Simulation summary

Formula & Space group & Case & Method & Remark & Result \\
\hline
fluorinated β-Ga$_{2}$O$_{3}$ (010) surface with an F coverage of 11.6 nm⁻² & - & ligand transfer F* + BCl3 → Cl* + BFCl2, which hands Cl to a top Ga atom (originally bonded to 3 F and 2 O; already with 2 Cl in place of as many F), surface unit cell of 1.37 nm² & ωB97M-V//r2SCAN+rVV10 & not checked against measurements; the surface is metastable, as it has a lower form & E$_{ads}$ of the reactant prior to reaction (more negative = stronger binding) -1.15 eV \\
GaAs (F-43m) with C on 1.56% of the Ga sites (3.4×10²⁰ cm⁻³) & - & periodic array of neutral dopants, at the undoped r2SCAN lattice, no spin-orbit coupling & TASK on r2SCAN geometries & not checked against measurements & ΔE$_{VBM}$ (doped minus undoped, host cores aligned) -0.009 eV; spectral weight P$_{Km}$(k) of the valence band edge state 98 %; C character at the top of the valence band 0.2 % \\
hydroxylated m-ZrO$_{2}$(-111) with 4.5 × 10¹⁴ bridging OH/cm² & - & reaction O-H* + Ru(tmm)(CO)3 → O-Ru(CO)3(tmm·H)* (Ru(tmm)(CO)3 = tricarbonyl(trimethylenemethane)ruthenium) at a full inhibitor layer of trimethoxy(propyl)silane (bound by Si(nPr)(OMe)3 + H* → SiC5H13O2* + CH4O; 2.3 per nm²), less one molecule per cell,, surface cell area 1.33 nm², p = 10 Pa & transition-state theory on optB88-vdW//r2SCAN+rVV10 & not checked against measurements; from a constrained structure, not a true saddle; the true top may be higher; with estimated vibrations & Arrhenius E$_{a}$ of the reaction from the adsorbed state at 250 °C 1.09 eV; log k (base 10, k in s⁻¹) for the surface reaction from the adsorbed state at 250 °C 2.0; log10(k$_{rev}$/s⁻¹) at 250 °C 9.1; log10 of the forward rate per site in s⁻¹ at 250 °C, ignoring the reverse reaction 0.7 \\
gaseous Hf(OtBu)3⁻ & - & anion of: tris(tert-butoxo)hafnium & ωB97M-V//ωB97X-D3(BJ) & - & spin multiplicity of the ground state 1 \\
amorphous InGaZnO4 (cooled at 3 K/ps) & - & O atom (bonded to 2 In and 1 Zn; 1.92 Å from the defect) at interstitial H (charge +1; as a hydroxyl; nearest metals Zn at 2.3 Å, In at 2.7 Å, In at 2.7 Å, In at 2.8 Å and Zn at 3.0 Å) & DFT-r2SCAN & such values missed their lab check; a learned potential made the glass & nuclear quadrupole coupling constant C_Q of ¹⁷O 4.52 MHz; asymmetry parameter η of the electric field gradient tensor 0.83 \\
uncovered (0001) face of ruthenium & - & surface Ru atom (bonded to H and 9 Ru; level with the adsorbate-free surface's top heavy atom) beside intact adsorbed SiHMe3, at a coverage of 0.99/nm² & r2SCAN ΔSCF on r2SCAN+rVV10 geometries & its lab check passed, but had no case like this; at best metastable, as a reacted form is lower & Ru 3d5/2 binding energy (referenced to the Fermi level, calibrated to one measured line) 279.68 eV; Ru 3d5/2 core-level shift with respect to the substrate line -0.31 eV; initial-state contribution to the Ru 3d5/2 core-level shift relative to the substrate peak -0.26 eV; final-state (screening) contribution to the Ru 3d5/2 binding energy shift from the substrate line -0.05 eV \\
a free-standing (110) film of 6 cation layers cut from tetragonal (P42/nmc) HfO2 & - & indexed on a 3.6 × 3.6 × 5.2 Å cell, with 1 HCl taken up on each face per 26 Å² cell & r2SCAN on r2SCAN+rVV10 geometries & not checked against measurements; the film left that phase as it relaxed, and what it became depends on the search; the bare film was held to its symmetry & mean HCl uptake energy per molecule, relative to the adsorbate-free film (negative if downhill) -3.069 eV \\
Ta & Im-3m & free-standing 1.09 nm diameter [110] nanowire, 24 atoms per repeat & RPBE on rescaled r2SCAN geometries & this method missed its lab check on elements' work functions & Φ 3.54 eV \\
YAG (yttrium aluminium garnet) & Ia-3d & P$_\text{Y}$ & DFT-HSE06 & a further charge may be stable & highest stable defect charge state 2 e; lowest stable charge state q 0.00 e \\
half-Heusler MgPtSb & F-43m & - & RPBE + Boltzmann transport & the same calculation in r2SCAN missed its lab check & λ$_{mfp}$ at 295 K, from ρλ/ρ$_{e}$-ph 8.09 nm; current-weighted electron MFP at 295 K 8.69 nm \\
Zr-Cu-Ag compound ZrCu$_{4}$Ag & F-43m & after r2SCAN structural relaxation & r2SCAN + Boltzmann transport with a constant mean free path & not checked against measurements & relative resistivity change in a transverse magnetic field (orbital effect, averaged over three axes, B times mean free path of 100 T nm) 0.79 %; relative resistivity change in a transverse magnetic field (orbital effect, averaged over three axes, B times mean free path of 1000 T nm) 29 %; longitudinal orbital MR ratio [ρ(B) − ρ(0)]/ρ(0) at Bℓ = 100 T nm, three-axis mean 0.47 %; longitudinal orbital MR ratio [ρ(B) − ρ(0)]/ρ(0) at Bℓ = 1000 T nm, three-axis mean 10 % \\
a Si dangling bond (backed by one Ge, one O and one Si) near the interface of HfO2/SiO2 on Si0.75Ge0.25(001) strained to Si & - & 0.6 Å into the Si0.75Ge0.25 from interface 1, the upper (001) face of Si0.75Ge0.25 against SiO2, total charge 0, reaction: Si-H → H in one of that atom's back bonds & RPBE & one path at one site in one model; the same calculation in HSE06 missed its lab check & E$_{a}$ (forward) 2.00 eV \\
single N-for-O substitution in an amorphous oxide with cation composition In:Ga:Zn = 5:1:3 & - & oxygen site, original nearest neighbors: Zn 1.99 Å, In 2.05 Å, In 2.09 Å & HISS & a learned potential made the glass; not checked against measurements, and a related check on crystals missed; a single hole may be bound too weakly; one site in one model & effective correlation energy U 1.76 eV \\
Si dangling bond bonded to two O atoms and one Si atom near the interface between SiO$_{2}$ and Si(001) in model 2 & - & 0.9 Å inside amorphous SiO$_{2}$ from interface 1, E$_{F}$ set at E$_{V}$ of Si, exchange with H$_{2}$ molecules & DFT-HSE06 & one site in one model; a nearby site is lower; a lower state of another sort isn't counted; not checked against measurements & E^f (q = 0), H-passivated site as reference 1.46 eV; E^f (q = -1), H-passivated site as reference 2.78 eV \\
gas-phase reaction Ti(NMe2)3(NiPr2) → Ti(NHiPr)(NMe2)3 + propene & - & - & PBE0-D3(BJ) & - & imaginary frequency of the transition state (absolute value) 854 1/cm; interatomic distance between carbon and hydrogen in the transition state, for the bond that breaks 1.731 Å; interatomic distance between nitrogen and carbon in the transition state, for the bond that breaks 1.561 Å; TS N-H bond distance (bond being made) 1.135 Å \\
decomposition of the AlCl adsorbate to Al and Cl adatoms on rhodium (111) & - & - & r2SCAN+rVV10//rev-vdW-DF2 & this method puts whole depositions too far uphill; the slab's lower magnetic state isn't used & ΔE$_{rxn}$ (species adsorbed separately) 0.48 eV \\
cadmium monosulfide (CdS) & P6$_{3}$mc & 1/3[1-100](0001) slip, glide-set plane & DFT-r2SCAN & not checked against measurements & unstable stacking-fault energy, relaxed only along the normal 626 mJ/m²; fractional slip displacement at the energy maximum, relaxed only along the plane normal 0.5; ideal shear strength (atoms relaxed only normal to the slip plane) 8.63 GPa; generalised stacking fault energy at complete slip, with relaxation restricted to the normal direction 15.2 mJ/m² \\
alpha-Al2O3 & R-3c & interstitial Ru, net spin 0 μB at charge +2 and 1 μB at charge +1 & DFT-HSE06 & such values missed their lab check & emission linewidth at 0 K for hole capture by the +1 charge state 0.83 eV \\
polar orthorhombic (Pca21) ZrO2 with Cd on 3.12% of the cation sites and compensating vacancies on 1.56% of the O sites & - & stress-free, one quasi-random Zr31CdO63 cell, uniform polarization reversal through the tetragonal structure & HSE06 on r2SCAN+rVV10 geometries & - & computed band-gap energy (at the transition state) 5.07 eV \\
Cu at the Rh(111)/α-quartz SiO$_{2}$(0001) coincidence interface with O-terminated SiO$_{2}$ & - & interfacial solute density of one atom per 0.81 nm², 13:4 surface cells in coincidence at 13.9°, SiO$_{2}$ side strained by -1.5% and -1.5% & DFT-PBEsol & not checked against measurements; an idealized interface, with no sites tried inside the SiO2 & min E$_{seg}$ vs. substitutional solute in bulk Rh (E$_{seg}$ < 0: segregation favored) -0.63 eV \\
4H-carborundum & P6$_{3}$mc & As$_\text{Si}$-H$_\text{i}$ pair, 4H polytype, charge +1, spin 1/2, on the quasi-cubic site of Si, about Cs symmetry, nucleus: C with 3 Si at 1.89 to 1.90 Å and 1 As at 1.92 Å, 1.92 Å from the atom with the most spin & r2SCAN on HSE06 geometries & this charge is never the stable one; in a test radical the isotropic part was over 25% off the all-electron value & isotropic ¹³C hyperfine coupling constant 26.3 MHz; ¹³C anisotropic hyperfine parameter b (A∥ = a + 2b) 7.92 MHz \\
Mo(HF)(NH)F$_{3}$ adsorbate on the mixed molybdenum/nitrogen termination of beta-Mo$_{2}$N(001) & - & - & rev-vdW-DF2 & - & N–H bond length in the adsorbate 1.02 Å \\
exit-channel complex of the gas-phase HfF$_{4}$ + AlH(CH$_{3}$)$_{2}$ → HfHF$_{3}$ + Al(CH$_{3}$)$_{2}$F ligand exchange & - & spin multiplicity 1 & PW6B95-D3(BJ)//ωB97X-D3(BJ) & not checked against measurements & H(298 K) − ΣH(free reactants, 298 K) -127.8 kJ/mol \\
H interstitial near the amorphous Al$_{2}$O$_{3}$/amorphous InGaZn$_{4}$O$_{7}$ interface & - & on the a-InGaZn$_{4}$O$_{7}$ side, 2.2 Å from interface 1, bonds: 1 O at charge +1, 2 Ga at charge -1 & DFT-HSE06 & one site in one model; one charge is only metastable; this method missed its lab check; includes rebonding & charge transition level above the a-InGaZn$_{4}$O$_{7}$ VBM for 0 → +1, at the fixed geometry of the initial charge state 0.35 eV; E$_{rel}$ (q: 0 → +1, after the vertical transition) 5.20 eV; ΔQ (+1/0) 5.7 amu^½ Å \\